{"compound": "low-density a-InGaZnO4 model with ρ = 4.75 g·cm⁻³", "system": "O atom (bonded to 3 In and 1 Zn; to 3 In without the defect; 2.59 Å from the defect) at an O vacancy holding one H (charge -1; as H on metal; the missing O was bonded to 2 In and 1 Ga; nearest metals Ga at 1.8 Å, In at 2.2 Å, Zn at 2.7 Å, Ga at 3.0 Å and In at 3.2 Å)", "method": "r2SCAN", "remark": "not checked against measurements; a learned potential made the glass; it may ionize in a larger cell; metals trap two of the electrons, and in HSE06 such forms are almost never as stable as charge +1; without the cell's charged background, about 0.2 eV higher per unit of positive charge; with the core hole its sign may differ", "initial-state ΔBE(O 1s) vs. the O mean in the defect-free film [eV]": 0.03, "initial-state contribution to the O 1s binding energy shift, referenced to the same atom with no defect present [eV]": 0.23}